According to r2SCAN-D4/SMD//B3LYP-D4, the aqueous cleavage of the Si-O bond of SiF3-OSi(OH)3 (a cluster model of SiO2) by F⁻ (6 further explicit waters, etchant at 1 mol/L, associative path) (remark: this method missed its lab check) has a Gibbs energy of the fourth intermediate relative to the separated reactants (adduct, 25 °C) of -35.5 kJ/mol, a Gibbs energy of the fifth transition state relative to the separated reactants (Si-O breaks, 25 °C) of -24.2 kJ/mol and a Gibbs energy of the product complex relative to the separated reactants (25 °C) of -39.6 kJ/mol.